First-principles data

According to PBEsol on r²SCAN+rVV10 geometries, an unsupported (1̄11) nanosheet comprising 5 cationic layers of m-HfO₂ (P21/c) (with 4 HF taken up on each face per 44 Å² cell) (remark: not checked against measurements; sensitive to the arrangement of H) has an absolute vacuum-level difference between the two surfaces of 0.00 eV.

At the r²SCAN with semicore states level, an In atom (bonded to 6 O at 2.08 to 2.35 Å) in amorphous 1:3:6 indium-gallium-zinc oxide (defect-free, quenched sample 1) (remark: such values missed their lab check, which had only other elements; a learned potential made the glass) shows a ¹¹⁵In quadrupolar coupling constant C_Q of -129 MHz.